According to r2SCAN on HSE06 geometries, a substitutional molybdenum impurity at the titanium site (MoTi) in rutile TiO2 (space group P42/mnm, tetragonal) (charge 0, spin 1, about C2h symmetry, nucleus: Ti with 6 O at 1.93 to 2.00 Å, 3.59 Å from the atom with the most spin, mean of 2 alike) has a spin-up minus spin-down electron count in the atom's Voronoi cell of 0.024 electrons.
According to hybrid DFT (HSE06), a substitutional calcium impurity at the hafnium site neighboring a substitutional zirconium impurity at the hafnium site (CaHf–ZrHf) in monoclinic HfO2 (space group P21/c, monoclinic) (charge -1, spin 1/2, about C1 symmetry, nucleus: Hf with 7 O at 2.04 to 2.24 Å, 3.2 Å from the atom with the most spin) (remark: this charge is never the stable one) has a spin-up minus spin-down electron count in the atom's Voronoi cell of -0.003 electrons and an integrated d spin density inside the atomic PAW sphere of -0.002 electrons.
At the r2SCAN on HSE06 geometries level, a substitutional boron impurity at the carbon site neighboring a substitutional sulfur impurity at the carbon site (BC–SC) in 4H-SiC (4H polytype, charge 0, spin 1/2, on the hexagonal site of C and the quasi-cubic site of C, about C1 symmetry, nucleus: C with 4 Si at 1.84 to 1.89 Å, 1.84 Å from the atom with the most spin) (remark: probably depends on the cell's size) shows a spin-up minus spin-down electron count in the atom's Voronoi cell of 0.027 electrons.
At the PBEsol on HSE06 geometries level, a substitutional chromium impurity at the zirconium site (CrZr) in m-ZrO2 (charge -1, spin 3/2, about C1 symmetry, nucleus: Zr with 7 O at 2.05 to 2.31 Å, 3.3 Å from the atom with the most spin) shows a spin-up minus spin-down electron count in the atom's Voronoi cell of 0.009 electrons.
At the hybrid DFT (HSE06) level, a substitutional zinc atom neighboring the nickel interstitial (Zn_{Si}–Ni_{i}) in c-Si (charge -1, spin 1/2, about Cs symmetry, nucleus: Si with 1 Ni at 2.30 Å and 4 Si at 2.35 to 2.45 Å, 2.3 Å from the atom with the most spin) shows a spin-up minus spin-down electron count in the atom's Voronoi cell of 0.060 electrons, a site-projected net spin of s character (PAW sphere) of 0.002 electrons, an atomic p spin population ρp (PAW sphere) of 0.028 electrons and an integrated d spin density inside the atomic PAW sphere of -0.002 electrons.
According to DD-PBE0 on HSE06 geometries, a substitutional nitrogen impurity at the oxygen site neighboring a silicon-on-hafnium antisite (NO–SiHf) in HfSiO4 (space group I41/amd, tetragonal) (charge -2, spin 1/2, about C1 symmetry, nucleus: Si with 1 N at 1.68 Å and 2 O at 1.77 to 1.79 Å, part of the defect and with the most spin) has a spin-up minus spin-down electron count in the atom's Voronoi cell of 0.624 electrons.
At the DD-PBE0 on HSE06 geometries level, a substitutional gallium impurity at the hafnium site neighboring the hydrogen interstitial (Ga_{Hf}–H_{i}) in hafnium zirconium oxide HfZrO4 (space group Pc, monoclinic) (polar orthorhombic phase, Hf and Zr in alternate (001) planes, charge +1, spin 1/2, about C1 symmetry, nucleus: Zr with 7 O at 2.04 to 2.28 Å, 2.14 Å from the atom with the most spin) (remark: a lower, rearranged state exists) shows a spin-up minus spin-down electron count in the atom's Voronoi cell of -0.008 electrons.
At the hybrid DFT (HSE06) level, a substitutional tin impurity at the gallium site neighboring the hydrogen interstitial (Sn_{Ga}–H_{i}) in ZB GaAs (charge +1, spin 1/2, about C3v symmetry, nucleus: Ga with 4 As at 2.44 to 2.48 Å and 1 H at 2.74 Å, 4.1 Å from the atom with the most spin, mean of 3 alike) (remark: this charge is never the stable one) shows a spin-up minus spin-down electron count in the atom's Voronoi cell of 0.013 electrons, a site-projected net spin of s character (PAW sphere) of 0.004 electrons, an atomic p spin population ρp (PAW sphere) of 0.007 electrons and an integrated d spin density inside the atomic PAW sphere of 0.001 electrons.